| compound | system | theory | remark | result |
|---|---|---|---|---|
| In-doped tetragonal (P42/nmc) HfO2 with In on 6.25% of cation sites and compensating vacancies on 1.56% of O sites | clamped to the polar phase's (111) plane at +2% biaxial strain, in its own lowest orientation, one quasi-random Hf30In2O63 cell | r2SCAN+rVV10 | the tetragonal cell is distorted, and is tetragonal only on average | mean Bader charge of In 1.99 e; mean Bader charge of Hf 2.73 e; mean Bader charge of O -1.36 e |
| (In, Nb)-codoped t-ZrO2 (P42/nmc) with dopants on 3.12% and 3.12% of cation sites, respectively | stress-free, one quasi-random Zr30InNbO64 cell | r2SCAN+rVV10 | - | mean Bader charge of In 2.03 e; mean Bader charge of Zr 2.70 e; mean Bader charge of Nb 2.84 e; mean Bader charge of O -1.34 e |